{"compound": "Hf4CN3", "space_group": "C2/m", "system": "ordered, space group C2/m, 46% unlike pairs", "method": "r²SCAN", "lattice parameter along the a axis [Å]": 10.18, "b [Å]": 4.534, "cell length c [Å]": 9.092, "volumetric mass density [g/cc]": 13.59, "avg. NN distance rNN [Å]": 2.248, "lattice parameter β (conventional cell) [°]": 116.6}
{"compound": "ordered Hf0.5Ti1.5NbN3", "space_group": "P3m1", "system": "pressurized to 6 GPa", "method": "WC", "D(E) averaged from about 0.4 eV below to about 0.4 eV above EF [states/eV per atom]": 0.405}